Computed values

Compound, System, Theory, Remark, Result
reaction Al(hfac)(CH3)* → Al(hfac)* + CH3* on Rh(100), hfac: hexafluoroacetylacetonate, harmonic transition-state theory on optB88-vdW//rev-vdW-DF2, the same calculation in rev-vdW-DF2 missed its lab check on barriers, log10 of the rate constant of the forward reaction in s⁻¹ at 200 °C 4.0; log10 of the rate constant of the forward reaction in s⁻¹ at 300 °C 5.3; log10 of the rate constant of the forward reaction in s⁻¹ at 400 °C 6.3; base-10 logarithm of the per-site reverse rate constant in s⁻¹ at 300 °C and unit coverages 10.7
reaction Ir(EtCp)(CO)2* + O* → Ir(cyclo[C(CHCH3)CHCHCHCH])(CO)2* + OH* on Ir(111) precovered with 7.4 O per nm², A = 1.61 nm², harmonic transition-state theory on rev-vdW-DF2, "this method missed its lab check on clean surfaces' barriers; may be too fast, as any rise to the separated fragments isn't counted", "200 °C forward rate constant per site at unit coverages, log10(k/s⁻¹) 1.7; 300 °C forward rate constant per site at unit coverages, log10(k/s⁻¹) 3.7; 400 °C forward rate constant per site at unit coverages, log10(k/s⁻¹) 5.0"